## Ca1 H18 Ru3 Sr5 (space group I-4m2, tetragonal)
r2SCAN results
shear modulus: 35 GPa
Young's modulus: 87 GPa